Simulation summary

1T-stannic selenide | optB88-vdW | lowest optical phonon at the zone centre (negative if imaginary) 117.3 cm⁻¹
CuBeN (P2_1/c) | PBE+D4 | hole mass (harmonic mean over directions) 1.296 m_e